DFT results

Q: What does HSE06 give for amorphous AlSiYOx (Al:Si:Y = 69:20:11) (remark: a learned potential made the glass)?
A: The calculated energy gap including band tails is 5.445 eV.

Q: What does r2SCAN+rVV10 give for amorphous Ge–Se–S (10 at.% Ge, 76 at.% Se and 14 at.% S) (remark: a learned potential made the glass; this method failed its lab check; its conductivities tend to be low)?
A: The vibrational thermal conductivity at 600 K in the Allen–Feldman model is 0.128 W m-1 K-1.

Task: estimate the r2SCAN+rVV10 result for amorphous Si46B37Ca17 oxide (remark: a learned potential made the glass).
Answer: mass per unit volume 2.369 g cm⁻³, elastic modulus 56.156 GPa, average cation CN 4.062, average bond distance 1.756 angstrom and ΔE_f -2.877 eV/atom

Task: estimate the r2SCAN+rVV10 result for amorphous LaSiOx (La:Si = 81:19) (remark: a learned potential made the glass).
Answer: site-averaged La Born charge 4.04 e, site-averaged O Born charge -2.43 e and site-averaged Si Born charge 3.12 e